beta-tin, (100) surface plane, 14.5 Å film; LDA; electron work function 4.35 eV [lab value: work function = 4.4 eV ((100) face)]
BaPtZnGa (R3m), (11-20) surface plane, 8.8 Å film; LDA; electron work function 2.65 eV
HfWTe8 (P422), (100) surface, 6.5 Å film; PBEsol; electron work function 4.68 eV
fluorite-type LaH2 (Fm-3m), (110) surface, 4.0 Å film; r2SCAN; electron work function 1.95 eV
Cd2NF (R-3m), (11-20) surface plane, 3.5 Å film; PBEsol; electron work function 4.61 eV
vanadium disilicide (VSi2), slab cut parallel to the (0001) plane, about 8 Å thick, with Ta for the outermost V; PBEsol; electron work function 3.93 eV
Tl (P63/mmc), (11-20) surface, 5.2 Å film; PBE; electron work function 3.71 eV [lab value: Tl (P63/mmc): work function = 3.84 eV (contact potential difference)]
TiSiGe (F222), (110) surface plane, 6.4 Å film; vdW-DF-cx; electron work function 4.58 eV